First-principles data

According to r2SCAN on HSE06 geometries, the Ga–In complex (Ga_Si–In_Si) in diamond cubic silicon (charge -1, spin 1/2, about C3v symmetry, nucleus: Si with 3 Si at 2.33 to 2.34 Å and 1 In at 2.52 Å, 4.2 Å from the atom with the most spin, mean of 3 alike) has a net spin on the atom (in its Voronoi cell) of 0.031 electrons.